Computed values

r²SCAN+U run on Ti₃O₅(100) slab (P2/c), O-terminated, with Ti and O beneath and, on the other side, O-terminated, with O and Ti beneath finished: averaged surface energy E_surf = 1.17 J m⁻², filled surface-state position with respect to the VB maximum = 0.16 eV, isotropic part of the mean tensile surface stress = -0.6 N/m
HSE06 run on rhombohedral B₄C(011̄2) slab, B-terminated, with 2 B beneath, from the bulk band edges finished: conduction band minimum below the vacuum level = 3.38 eV